At the HSE06 (partly with r2SCAN force constants) + T-matrix and Boltzmann transport level, Al_{i} in zinc-blende silicon carbide (charge +3, no free-carrier scattering, 1e20 defects/cm³, 300 K, relaxation-time approximation) (remark: the same calculation in r2SCAN missed its lab check on dopants that give free carriers; the defect's scattering is probably a little low; may not be converged in the phonon mesh) shows a frequency below which phonons contribute 50% of κ_L of 3.4 THz and a phonon MFP at 50% thermal conductivity accumulation of 1000 nm.